Ca₄Pd₂N (I4/mmm) by rev-vdW-DF2 -> mean density of states in a window of roughly ±0.2 eV centred on EF 0.495 states/eV per atom
ScAg₂Zn(110) surface (P4mm), 9.4 Å slab by N12 -> mean density of states in a window of roughly ±0.2 eV centred on EF 0.743 states/eV per atom
ScAu₃(100) surface (Pmmn), 9.6 Å slab by r2SCAN meta-GGA -> mean density of states in a window of roughly ±0.2 eV centred on EF 0.425 states/eV per atom
Ti₃In(100) surface (I4/mmm), 4.0 Å slab by r2SCAN meta-GGA -> mean density of states in a window of roughly ±0.2 eV centred on EF 1.321 states/eV per atom
NbMo2Al8 (C2/m), (100) surface, 13.6 Å film by r2SCAN meta-GGA -> mean density of states in a window of roughly ±0.2 eV centred on EF 0.347 states/eV per atom
Pt₆Zn₈Al(0001) surface (R3̄), 10.3 Å slab by HSE06 hybrid DFT -> mean density of states in a window of roughly ±0.2 eV centred on EF 0.319 states/eV per atom
CaPd₂In₇ (I4/mmm) by r2SCAN meta-GGA -> mean density of states in a window of roughly ±0.2 eV centred on EF 0.337 states/eV per atom
Pt₄Au(100) surface (I4/m), 9.4 Å slab by HISS -> mean density of states in a window of roughly ±0.2 eV centred on EF 0.923 states/eV per atom
LaIrSn₃(100) surface (I4mm), 11.9 Å slab by HSE12s -> mean density of states in a window of roughly ±0.2 eV centred on EF 0.314 states/eV per atom
SrAg₅In(100) surface (I4̄m2), 10.8 Å slab by HSE06 hybrid DFT (remark: doubtful) -> mean density of states in a window of roughly ±0.2 eV centred on EF 0.275 states/eV per atom
TiNbCAs(112̄0) surface (P3̄m1), 8.1 Å slab by HSE06 hybrid DFT -> mean density of states in a window of roughly ±0.2 eV centred on EF 0.214 states/eV per atom
Ta₂MoCrN₄(112̄0) surface (P6̄m2), 4.2 Å slab by HSE06 hybrid DFT -> mean density of states in a window of roughly ±0.2 eV centred on EF 0.312 states/eV per atom
Hf₂CrN₃(001) surface (Immm), 4.6 Å slab by HSEsol (remark: doubtful) -> mean density of states in a window of roughly ±0.2 eV centred on EF 0.260 states/eV per atom, spin polarization near the Fermi level 54.47 %
CoNiInSb (P2₁) by HSE12s+SOC -> mean density of states in a window of roughly ±0.2 eV centred on EF 0.373 states/eV per atom
Pd5Au (C2/m) by HSE12s -> mean density of states in a window of roughly ±0.2 eV centred on EF 1.229 states/eV per atom
YGaI (P-3m1), sheet, 2 layers by optB88-vdW -> mean density of states in a window of roughly ±0.2 eV centred on EF 0.160 states/eV per atom
Nb₄VMn₅ (P4/mmm) by HSE06 hybrid DFT -> mean density of states in a window of roughly ±0.2 eV centred on EF 0.215 states/eV per atom
Ta₂W (Cmcm) by mBEEF -> mean density of states in a window of roughly ±0.2 eV centred on EF 0.843 states/eV per atom
V₉Mo₂(110) surface (C2/m), 11.9 Å slab by HSE06 hybrid DFT -> mean density of states in a window of roughly ±0.2 eV centred on EF 0.892 states/eV per atom
ordered InP₀.₅As₀.₅(110) surface (P4/mmm), 5.6 Å slab by HSE06 hybrid DFT (remark: doubtful) -> mean density of states in a window of roughly ±0.2 eV centred on EF 0.424 states/eV per atom
Ag₅Cu₄(100) surface (Fmm2), 7.8 Å slab by r2SCAN meta-GGA (remark: doubtful) -> mean density of states in a window of roughly ±0.2 eV centred on EF 0.327 states/eV per atom
RuIr₅ (P4/mmm) by mBEEF -> mean density of states in a window of roughly ±0.2 eV centred on EF 0.888 states/eV per atom
Ca₂ZnGa₆(110) surface (C2/m), 20.1 Å slab by r2SCAN+D3(BJ) -> mean density of states in a window of roughly ±0.2 eV centred on EF 0.320 states/eV per atom
RhZn₂Ga (P6₃/mmc) by DFT (PBEsol) -> mean density of states in a window of roughly ±0.2 eV centred on EF 0.455 states/eV per atom, shear modulus (VRH average) 44.09 GPa, Young's modulus E in the Hill approximation 119.1 GPa, C11 218.0 GPa, C12 121.5 GPa, C13 88.20 GPa